Simulation summary

We ran r²SCAN on neutral Zr_{i} in Zr2Sn (space group I4/mmm, no. 139) (27-atom host supercell) (remark: doubtful: the average over energy may be far from the value at the Fermi level itself, and can even change the other way) and found that its density of states N(E) averaged over approximately E_F ± 0.4 eV is 0.685 states/eV per atom.
When As_{S} in WSTe (space group F-43m, no. 216) (substitution level 1/16) is calculated with r²SCAN (remark: doubtful: the cells may differ in a second way, such as a distortion that only some of them made, so their differences needn't come from the stated change), the density of states N(E) averaged over approximately E_F ± 0.4 eV is 0.554 states/eV per atom.
We ran r²SCAN on CoPt2 (space group I41/amd, no. 141) (remark: doubtful) and found that its density of states N(E) averaged over approximately E_F ± 0.4 eV is 0.791 states/eV per atom.
When FeCo2PtNi4 (space group Pmmm) is calculated with r²SCAN, the density of states N(E) averaged over approximately E_F ± 0.4 eV is 0.750 states/eV per atom, the electron spin polarization in an energy window around E_F is -63.83 % and the largest on-site spin moment is 2.972 μB.
We ran r²SCAN+SOC on Hf2Ge (space group I4/mcm) and found that its density of states N(E) averaged over approximately E_F ± 0.4 eV is 0.377 states/eV per atom.
When Y2PtAl6Ge4 (space group R-3m, no. 166) is calculated with r²SCAN, the density of states N(E) averaged over approximately E_F ± 0.4 eV is 0.211 states/eV per atom.
We ran PBEsol on a neutral Cu-on-Ti antisite (site 2 of 3) in Ti5CuAl4 (space group P4/mmm) (40-atom cell) and found that its density of states N(E) averaged over approximately E_F ± 0.4 eV is 0.869 states/eV per atom.
We ran HISS on P_{C} (next to 3 Hf and 3 W) in Hf2WTiC4 (space group R3m, no. 160) (substitution level 1/16) and found that its density of states N(E) averaged over approximately E_F ± 0.4 eV is 0.130 states/eV per atom.